DFT results

* (001)-oriented rock-salt hafnium nitride surface [Fm-3m, #225], 13.5 Å thick: PBEsol surface energy σ 1.67 J/m^2
* ordered Si0.5Ge0.25Sn0.25 [R3m, #160]: PBEsol lattice constant a 4.065 Å, unit-cell parameter c 20.12 Å, theoretical density 4.282 g cm⁻³, mean nearest-neighbor separation 2.450 Å, closest contact distance among atoms other than hydrogen 2.397 Å